Calculated properties

| Formula | Symmetry | Case | Functional | Remark | Result |
|---|---|---|---|---|---|
| SrBiNO2 | I4/mcm | - | PBEsol | - | lattice parameter a 5.911 Å; c lattice constant 8.454 Å; crystallographic density D_x 7.705 g cm⁻³; mean distance to the closest neighbouring atom 2.232 Å; shortest center-to-vertex distance in the N coordination polyhedron 2.114 Å; maximum first-shell N–neighbour separation r_max 2.114 Å |
| wurtzite BeTe | P63mc | -1.5% biaxial strain in the (0001) plane | GFN1-xTB (tight binding) | - | elastic strain energy 6.603 meV/atom; half-trace of the in-plane stress tensor (compression negative) -3.378 GPa |
| cubic perovskite CaHfO₃ | Pm3̄m, cubic | pressure: 6 GPa | SevenNet-l3i5 (machine-learned potential) | - | mean atomic volume 13.4 Å3/atom |
| orthorhombic WSnS₂Te₂ | Imm2, orthorhombic | biaxial ε_∥ = -0.5%, (100) plane | PBEsol | - | maximum first-shell Sn–neighbour separation r_max 3.077 Å; strain perpendicular to the (100) plane 0.174 % |
| monoclinic YLuTa₂O₈ | C2, monoclinic | - | mBJ | doubtful | m_e* 2.10 m_0 |
| tetragonal LuTaO₄ | P4̄m2, tetragonal | - | r2SCAN | doubtful | m_e* 0.73 m_0 |
| ZrSi3O8 | C2/m | - | r2SCAN | - | crystallographic density D_x 4.699 g cm⁻³; mean distance to the closest neighbouring atom 1.805 Å; lattice parameter a 8.545 Å; cell parameter along the b axis 5.768 Å; c lattice constant 4.357 Å; angle between the a and c axes of the conventional cell 92.87 degrees |
| LiAg7O4 | C2/m | +3% biaxial strain in the (100) plane | SevenNet-l3i5+D3(BJ) (machine-learned potential) | doubtful: it relaxed to a cell whose proportions differ from the given one's by over 8% | elastic strain energy 3.243 meV/atom; half-trace of the in-plane stress tensor (compression negative) 1.235 GPa |
| monoclinic Sr₂RuSnO₆ | C2/m, monoclinic | - | LDA | - | mean density of states in a window of roughly ±0.2 eV centred on E_F 0.477 states/eV per atom; electron spin polarization in an energy window around E_F -94.32 %; maximum local spin moment 1.298 μ_B |
| monoclinic HfSSe | C2/m, monoclinic | pressure: 4.5 GPa | r2SCAN+rVV10 | without LO-TO splitting | highest optical phonon frequency at Γ 329 1/cm |
| tetragonal ordered Zr₀.₅Hf₀.₅O₂ | P4̄m2, tetragonal | biaxial ε_∥ = -2%, (001) plane | HSE06@PBE | - | calculated direct gap E_g,dir 6.476 eV |
| tetragonal Sc₂InN₃ | I4/mmm, tetragonal | - | GW (G0W0 from PBE) | - | calculated direct gap E_g,dir 1.579 eV |